According to DFT (PBEsol), Sr2As2O2Se3 in C2/m (remark: doubtful) has a conduction-band effective mass of 0.29 m_0.
At the DFT-LDA level, potassium metagallate in #194 shows a conduction-band effective mass of 0.34 m_0.
At the r2SCAN meta-GGA level, Ca2Si3GeO10 in #2 shows a conduction-band effective mass of 0.49 m_0.
According to r2SCAN meta-GGA, Rb2Pb2STe2 in #12 has a conduction-band effective mass of 0.61 m_0.
At the r2SCAN meta-GGA level, HgZn3SeTe3 in #38 shows a conduction-band effective mass of 0.10 m_0.
At the r²SCAN+rVV10 level, Y2Sc2AlN5 in #166 shows a conduction-band effective mass of 0.28 m_0.
At the TASK level, SnPbScI7 in #8 (remark: doubtful) shows a conduction-band effective mass of 1.61 m_0.
According to HSE06 hybrid DFT, Pb2AlTaO6 in #148 has a conduction-band effective mass of 0.27 m_0.